ordered Nb0.5Ta0.5C (space group P4/mmm, #123) was studied in DFT (PBE), where its lowest ω_opt(Γ) (< 0 if imaginary) equals 178.7 cm⁻¹.
Within PET-OMAD-S (machine-learned potential), GaAlAsSb (space group P3m1) (+0.8% uniaxial strain along [0001]) is found to have a lowest ω_opt(Γ) (< 0 if imaginary) of 54.10 cm⁻¹.
InAlO3 (space group R3m, #160) was studied in SevenNet-l3i5+D3(BJ) (machine-learned potential), where its lowest ω_opt(Γ) (< 0 if imaginary) equals 175.0 cm⁻¹.
Sc2YAlO6 (space group R3, #146) was studied in SevenNet-l3i5 (machine-learned potential), where its lowest ω_opt(Γ) (< 0 if imaginary) equals 170.8 cm⁻¹.
SnGeSi2O8 (space group Cmm2) was studied in rigid-ion Morse (force field), where its lowest ω_opt(Γ) (< 0 if imaginary) equals -47.56 cm⁻¹.
Within PET-MAD-S 1.6 (machine-learned potential), InBPAs (space group P3m1) is found to have a lowest ω_opt(Γ) (< 0 if imaginary) of 78.62 cm⁻¹.
Within MACE-MPA-0 (machine-learned potential), ordered HgS0.2Te0.8 (space group R3m, #160) is found to have a lowest ω_opt(Γ) (< 0 if imaginary) of 17.01 cm⁻¹.
PbZrBr6 (space group P312, #149) was studied in rev-vdW-DF2, where its lowest ω_opt(Γ) (< 0 if imaginary) equals 10.95 cm⁻¹.
Within DFT (PBEsol), Sc3InAlN5 (space group Cm) is found to have a lowest ω_opt(Γ) (< 0 if imaginary) of 134.6 cm⁻¹, an average high-frequency dielectric constant of 9.086 and a directionally averaged long-wavelength refractive index of 3.014.
In2Sn (space group Fm-3m, #225) was studied in DFT (PBEsol), where its lowest ω_opt(Γ) (< 0 if imaginary) equals 92.19 cm⁻¹.
Within PET-OMat-S (machine-learned potential), TiCoCuAg (space group P4mm) is found to have a lowest ω_opt(Γ) (< 0 if imaginary) of 120.8 cm⁻¹.
Ni3TeO6 (nickel orthotellurate) (space group R3, #146) was studied in r2SCAN meta-GGA (remark: not the ground state), where its lowest ω_opt(Γ) (< 0 if imaginary) equals 171.1 cm⁻¹.